Crystal  Case  Method  Remark  ΔE_a,app (covered − clean), with gas-phase reference states [eV]
decomposition of surface-bound CH3CH2I to surface-bound CH2CH2I and H on Mo(110) with 10.7 coadsorbed O atoms per nm²  slab area 1.12 × 10⁻¹⁴ cm² per cell  r2SCAN+rVV10//rev-vdW-DF2  the same calculation in rev-vdW-DF2 missed its lab check on clean surfaces' barriers; the layer has a lower arrangement that the search missed; the barrier may be too high, as the path starts above the reactants' lowest state; the layer rearranges into a higher form than its reference, and a lower one may exist; the clean surface's value is doubtful; further bonds break past the saddle  1.39
reaction Al(CH3)2Cl* → Al(CH3)Cl* + CH3* on Al/Ni-terminated NiAl(110) precovered with 3.0 Me-amd per nm²  1.64 nm² cell, Me-amd: N,N'-dimethylacetamidinate  optB88-vdW//rev-vdW-DF2  the same calculation in rev-vdW-DF2 missed its lab check on clean surfaces' barriers; it binds differently on the clean surface; the clean surface's cell may differ in width  1.21
the reaction CH3CH(CH3)OH* → CH3CH(CH3)O* + H* on Ru(0001) precovered with 9.8 CO per nm²  1.02 nm² cell  RPBE//rev-vdW-DF2  the barrier may be too high, as the path starts above the reactants' lowest state  0.95
MoOCl4* → MoCl4* + O* step on Si-terminated t-MoSi2(112) at a N(CH3)2 precoverage of 3.2 nm⁻²  slab area 1.24 × 10⁻¹⁴ cm² per cell  RPBE//rev-vdW-DF2  only an estimate, as no saddle converged; the clean surface's value is doubtful  1.10
SiH3CH3_ad → CH3_ad + SiH3_ad on I-precovered NbSi2(10-12) (Si-term., 5.2 I_ad/nm²)  slab area 1.53 × 10⁻¹⁴ cm² per cell  r2SCAN+rVV10//rev-vdW-DF2  the same calculation in rev-vdW-DF2 missed its lab check on clean surfaces' barriers; the surface itself rearranges; the layer rearranges into a higher form than its reference, and a lower one may exist; a lower path, on which other bonds change too, may exist; the clean surface was searched harder than the layer; it binds differently on the clean surface  1.15
the reaction Ni(CH2CHCH2)2* → Ni(CH2CHCH2)* + CH2CHCH2* on Ni-terminated δ-Ni2Si(100) (axes b < a < c) precovered with 5.7 Cl per nm²  1.05 nm² cell  RPBE//rev-vdW-DF2  the saddle has no imaginary mode on a rigid slab; close to its periodic image, so may depend on the cell's size; it binds differently on the clean surface  2.32
dissociation of adsorbed N2O into adsorbed NO and N on the Ir(111) surface precovered with 1.9 MeCp ligands per nm²  slab area 1.61 × 10⁻¹⁴ cm² per cell  rev-vdW-DF2  this method missed its lab check on clean surfaces' barriers; the barrier may be too high, as the path starts above the reactants' lowest state; the clean surface's cell may differ in width  0.03
elementary step Al(CH3)2Cl* → Al(CH3)2* + Cl* on the Al termination of RuAl(100) at 16.7 nm⁻² O precoverage  slab area 1.07 × 10⁻¹⁴ cm² per cell  optB88-vdW//rev-vdW-DF2  the same calculation in rev-vdW-DF2 missed its lab check on clean surfaces' barriers; the layer has a lower arrangement that the search missed; the surface itself rearranges; counts from the reactant's rearranged layer; it binds differently on the clean surface  -1.30
dissociation of adsorbed H2 into 2 adsorbed H on Si-terminated Mo3Si(110) precovered with Cl at 8.9 atoms/nm²  slab area 1.35 × 10⁻¹⁴ cm² per cell  r2SCAN+rVV10//rev-vdW-DF2  the same calculation in rev-vdW-DF2 missed its lab check on clean surfaces' barriers; the saddle has no imaginary mode on a rigid slab; the saddle is mainly another motion than the bond's breaking; it binds differently on the clean surface  0.60
reaction Sc(acac)3* → Sc(CH3C(O)CHC(CH2)O)(acac)2* + H* on Al/Sc-terminated Al3Sc(111) precovered with 10.3 Sc per nm²  2.03 nm² cell, acac: acetylacetonate  rev-vdW-DF2  this method missed its lab check on clean surfaces' barriers; the surface itself rearranges; it binds differently on the clean surface  -8.76
the reaction RhCl(CO)2* → Rh(CO)2* + Cl* on Si-terminated MnP-type RhSi(011) (axes b < a < c) precovered with 7.6 I per nm²  1.58 nm² cell  rev-vdW-DF2  this method missed its lab check on clean surfaces' barriers; the saddle is mainly another motion than the bond's breaking; it binds differently on the clean surface  3.12
O2* → 2 O* on Cp-precovered Rh(211) (1.7 Cp/nm²)  slab area 1.78 × 10⁻¹⁴ cm² per cell  r2SCAN+rVV10//rev-vdW-DF2  the same calculation in rev-vdW-DF2 missed its lab check on clean surfaces' barriers; the search may have missed a lower arrangement of the layer; the slab's lower magnetic state isn't used; the clean surface's value is doubtful; the clean surface's cell may differ in width  -0.22